Calculated properties

Crystal	Space group	Case	Theory	Remark	Result
YZn2Al2	I4/mmm, No. 139	Ga_{Al} center, 1 in 10	OFR2	-	density of states within about 0.4 eV of the Fermi energy 0.273 states/eV per atom
Pd2Si (palladium silicide)	P31m, No. 157	Mn_{Pd} center (11-fold site), 1 in 18	MACE-MPA-0 (machine-learned potential)	-	substitutional energy 0.88 eV
Ti3Fe2Ga(101) slab	P4/mmm, No. 123	8.3 Å film	LDA	doubtful: it includes the strain energy of another functional's geometry	surface energy per unit area 2.60 J/m^2
Hg2ZnTe3	I-4m2, No. 119	-	PET-MAD-S 1.6 (machine-learned potential)	-	formation energy from the elements -0.33 eV per atom
ZrTiSn	-	(001)-oriented film, about 8 Å thick (on the ordered crystal's own axes)	HSE12	-	highest spin magnetic moment among all atomic sites 1.189 Bohr magnetons
Cu3InP2O8	C2/m, No. 12	-	MACE-MPA-0 (machine-learned potential)	-	atomic volume 12.2 Å³ per atom
Y6Au5Sn	Cmmm	neutral Y interstitial, 36-atom cell, from the pure elements	MACE-MPA-0 (machine-learned potential)	-	defect formation enthalpy ΔH_f 2.78 eV
YZrP2	R-3m, No. 166	-	r2SCAN	-	density of states within about 0.4 eV of the Fermi energy 0.352 states/eV per atom
ordered GaP0.2Sb0.8	I-4, No. 82	Ge_{Ga} center (next to 4 Sb), 1 in 20	PBEsol+D3(BJ)	doubtful: it includes the strain energy of another functional's geometry	substitutional energy 0.86 eV
Nb2Cu3Al	P6_3/mmc, No. 194	-	r2SCAN+D3(BJ)	-	density of states within about 0.4 eV of the Fermi energy 0.783 states/eV per atom; spin polarisation near the Fermi level -41.56 %; highest spin magnetic moment among all atomic sites 0.618 Bohr magnetons
ordered In0.4Al0.6P	C2, No. 5	Cd_{In} center, 1 in 6	MS0	doubtful: it includes the strain energy of another functional's geometry	substitutional energy 1.53 eV
wurtz-stannite Cu2HgSiS4	-	-	HSE06	-	computed largest spacing between adjacent energy levels near the Fermi level 1.687 eV; computed electronic gap between occupied and empty levels 1.687 eV